Calculated properties

| crystal | space group | functional | remark | result |
|---|---|---|---|---|
| HgGe2SnSe4 | Cmmm | r2SCAN meta-GGA | - | density 6.782 g/cm³; mean distance to the nearest neighbour 2.872 Å; lattice constant a 8.095 Å; lattice constant b 11.56 Å; lattice constant c 4.082 Å; mean distance from the Se site to its 6 nearest neighbours 2.880 Å |
| ThSeF2 | Pmmn | r2SCAN meta-GGA | doubtful | electron effective mass 2.92 m_e |